Computed values

When AsSc2Se [R-3m] is calculated with r2SCAN, the net magnetic moment is 0.0 μB/atom.